At the r²SCAN level, Ta3W2V (P4/mmm) shows a volume of 16.5 Å³ per atom.
At the r²SCAN level, tetragonal CuPt (#129) (remark: without LO-TO splitting) shows a maximum zone-center phonon frequency (no LO-TO splitting) of 243 cm-1.
At the PBEsol level, hexagonal Ag₂NiSn₂ (#187) (on the lattice of NiCu2Sn2) (remark: without LO-TO splitting) shows a maximum zone-center phonon frequency (no LO-TO splitting) of 310 cm-1.
According to r2SCAN-L, Zr6WPt (I4/mmm) has an E_form of -0.19 eV atom⁻¹.
According to r²SCAN, tetragonal Li₂SiSrTe₄ (#121) (+2.4% biaxial strain in the (001) plane) (remark: without LO-TO splitting) has a maximum zone-center phonon frequency (no LO-TO splitting) of 349 cm-1.
According to CAM-B3LYP, CdZn3Te4 (P-4m2) (-0.8% biaxial strain in the (001) plane) has a calculated Eg (direct) of 4.488 eV.
According to r²SCAN, tetragonal AgBaMg₂Si (#107) has a volume of 25.2 Å³ per atom.
According to HSE06, rhombohedral Be₂Cd₂HgSe₅ (#160) (on the lattice of Cd2HgBe2S5) (remark: without LO-TO splitting) has a maximum zone-center phonon frequency (no LO-TO splitting) of 615 cm-1.
According to r²SCAN, α-O₃W (#130) (-3% uniaxial strain along [110]) has an E(ε) − E(0) of 11.39 meV per atom and a uniaxial stress σ (positive in tension) of -9.458 GPa.
At the HSE06 level, monoclinic ordered Ba₁.₅Sr₀.₅AuO₂Cl (#8) shows a calculated VBM–CBM gap of 3.56 eV.
According to SevenNet-l3i5 (machine-learned potential), Heusler HfPd₂Sn (#225) (-1.6% biaxial strain in the (001) plane) (remark: without LO-TO splitting) has a maximum zone-center phonon frequency (no LO-TO splitting) of 148 cm-1.
According to r²SCAN, monoclinic CTaV (#8) has an a of 5.203 Å, a b-axis lattice constant of 9.044 Å, a lattice constant c of 4.736 Å, a density of 10.91 g/cm³, an avg. NN distance rNN of 2.060 Å and a conventional unit-cell parameter β of 90.55 deg.
At the r²SCAN level, VCrB2 (Amm2) (at 5 GPa) shows an a of 2.911 Å, a b-axis lattice constant of 2.954 Å, a lattice constant c of 7.851 Å, a density of 6.128 g/cm³, an avg. NN distance rNN of 1.970 Å and a shortest center-to-vertex distance in the V coordination polyhedron of 2.178 Å.
At the PBEsol level, D022 InPd₃ (+1.5% uniaxial strain along [110]) shows a volume of 15.7 Å³ per atom.
According to HSEsol, tetragonal BCa₃N₃ (#123) has a calculated VBM–CBM gap of 1.35 eV.
According to PBEsol, monoclinic Ir₃NiRu₂Sc₆ (#12) (+2% uniaxial strain along [010]) has a softest optical mode frequency at q = 0 (negative if unstable) of 102.6 cm-1.
According to PBEsol, orthorhombic BaOSZn (#63) has a softest optical mode frequency at q = 0 (negative if unstable) of 70.31 cm-1, a mean phonon thermal conductivity κph at a temperature of 300 K of 2.870 W m⁻¹ K⁻¹ and an isotopically pure lattice thermal conductivity κ_pure at 300 K, averaged over x, y and z of 2.887 W m⁻¹ K⁻¹.
According to HSE06+D3, CBrN (Pmmn) (at 8 GPa) has a softest optical mode frequency at q = 0 (negative if unstable) of 90.84 cm-1.
At the r²SCAN level, HgZn4Te5 (R3m) (+3% uniaxial strain along [1-100]) shows a volume of 30.3 Å³ per atom.
According to r²SCAN, monoclinic GaI₄In₂Na (#10) (+1.5% uniaxial strain along [001], other dimensions held) has an E(ε) − E(0) of 0.713 meV per atom and a uniaxial stress σ (positive in tension) of 0.388 GPa.
According to PET-MAD-S 1.6+D3(BJ) (machine-learned potential), trigonal F₂SSr₂ (#164) has a volume of 20.5 Å³ per atom.
According to HSE06, rhombohedral CaClNaSe (#160) has a calculated Eg (direct) of 3.717 eV.
According to vdW-DF-C09, RuO4 (I-42m) has a volume of 14.6 Å³ per atom.
At the r²SCAN level, orthorhombic MgScZn₄ (#47) shows a volume of 16.8 Å³ per atom.
According to r²SCAN, monoclinic AuPd₂ (#15) has a calculated VBM–CBM gap of 0.00 eV.
According to SOGGA, triclinic In₂RbSe₂Tl (#2) (remark: doubtful: the cell and its end members may not have kept one structure) has a mixing enthalpy with respect to Cmcm RbInSe and Cmcm TlInSe of -17.85 meV per atom.
According to MACE-MPA-0 (machine-learned potential), trigonal BiCs₃O₉Ta₂ (#164) has a Voigt–Reuss–Hill shear modulus of 57.08 GPa, an E_Hill of 125.8 GPa, a c11 of 130.9 GPa, a c12 of 13.91 GPa, a c13 of 11.36 GPa and a c33 of 138.7 GPa.
At the HSE06+D3(BJ) level, monoclinic GaLiSSe (#8) shows a calculated Eg (direct) of 1.724 eV.
According to r²SCAN, hexagonal Al₃As₂Sb (#186) has an E_form of -0.47 eV atom⁻¹.
At the LDA level, tetragonal SiTi (#123) (on the lattice of TiAl) (remark: without LO-TO splitting) shows a maximum zone-center phonon frequency (no LO-TO splitting) of 280 cm-1.
At the AM05 level, trigonal GeINaO₆ (#149) (-3% biaxial strain in the (0001) plane) shows an E(ε) − E(0) of 23.86 meV per atom and a direction-averaged in-plane stress σip (positive for tension) of -9.832 GPa.
At the PBEsol level, triclinic ordered Na₀.₅Li₀.₅NiO₂ (#2) shows an E_form of -1.23 eV atom⁻¹.